compound & case & method & density of states within about 0.2 eV of the Fermi energy [states/eV per atom] \\
\hline
CaScZnGa & (110)-cut slab, thickness t ≈ 7 Å & HSE06 & 0.454 \\